Computed values

In2GaBP4 [Pmm2]
functional: DFT-PBEsol
theoretical band gap: 0.42 eV

SnSi5C6 [Cm], Ge substituting for Si (site 2 of 5), 1 in 15
functional: DFT-r2SCAN
theoretical widest gap near the Fermi level: 2.367 eV
theoretical gap between filled and empty levels: 2.367 eV

triclinic BiNbO4, gadolinium replacing bismuth (6-fold site), substituted fraction x = 1/4
functional: DFT-HSE06
remark: doubtful: it includes the strain energy of another functional's geometry
substitution energy: -6.26 eV

Fe5PtPd4(110) surface [P4/mmm], 7.6 Å thick film
functional: DFT-r2SCAN
net moment: 1.78 μB per atom

Sc3Ir2CoSn3 [P-62m], neutral vacancy on the tin sublattice, 27-atom supercell
functional: HSE12s
density of states within about 0.4 eV of the Fermi level: 0.287 states/eV per atom
spin polarisation near the Fermi level: 8.08 %
net spin moment of the cell: 4.663 μB
largest spin moment on one atom: 1.956 μB

CuAu3 [P63/mmc]
functional: DFT-r2SCAN
density of states within about 0.4 eV of the Fermi level: 0.275 states/eV per atom

Na8Cu5O10 [Cm], neutral vacancy on the copper sublattice (site 2 of 3), 46-atom supercell
functional: PBEsol+DMFT
largest lasting moment of a d shell in the paramagnet: 0.528 μB
largest instantaneous moment of a d shell: 0.863 μB

γ-TeO2 [P212121]
functional: DFT-r2SCAN
energy of formation: -1.06 eV per atom
lab value: TeO2 (P41212): formation enthalpy = -77.1 kcal/mol (298 K)

Ta11Nb(010) surface [Cmmm], 7.0 Å thick film
functional: DFT-r2SCAN
work function: 4.89 eV

Ta2Mo5 [R-3m]
functional: MACE-MPA-0 (machine-learned potential)
elastic constant C44: 139.8 GPa
Poisson's ratio (Hill average): 0.338
longitudinal speed of sound in a polycrystal: 6.099 km/s
transverse speed of sound in a polycrystal: 3.015 km/s
elastic Debye temperature: 397.3 K

VInF3(010) surface [C2/m], 8.0 Å thick film
functional: PBEsol+DMFT
largest lasting moment of a d shell in the paramagnet: 2.942 μB
largest instantaneous moment of a d shell: 2.996 μB

Nb4CoP [P4/mcc], arsenic replacing phosphorus, substituted fraction x = 1/4
functional: DFT-r2SCAN
density of states within about 0.4 eV of the Fermi level: 0.795 states/eV per atom